Compound	Symmetry	Case	Method	Remark	Result
Y2HfRh2	P4/mbm	neutral Hf vacancy, 30-atom cell, from the pure elements	MACE-MPA-0 (machine-learned potential)	-	defect formation enthalpy ΔHf 1.7 eV
La6P3As2Bi	P-1	neutral As interstitial, 36-atom cell	HSE	-	calculated energy gap between occupied and unoccupied states 0.000 eV
silicon dioxide	I-42d	Cd dopant on a Si site, 1 in 16	r2SCAN+rVV10	-	total magnetic moment per cell 2 μB; maximum atom-resolved spin moment 0.321 μB
Hf2CrSi2(100) slab	P4/mbm	9.6 Å film	r²SCAN	doubtful	WF 3.7 eV
SnI2O6F2	P21	sheet, 2 layers	HSE06+D3	-	energy of cleavage 0.3 J m-2
ZrPd2Ag(110) slab	P4/mmm	4.8 Å film	vdW-DF-cx	doubtful: it includes the strain energy of another functional's geometry	surface energy γ 1.7 J m-2
CsRbMg2Sb2	P4mm	Ag substituting for Mg, 1 in 16	HSE	-	calculated maximum bandgap in the neighbourhood of the Fermi energy 1.387 eV; calculated energy gap between occupied and unoccupied states 0.000 eV
Zr2AuAg	P4mm	neutral Zr-on-Ag antisite, 32-atom cell	r2SCAN+SOC	-	electronic DOS in a window of about ±0.4 eV centered on the Fermi energy 0.638 states/eV per atom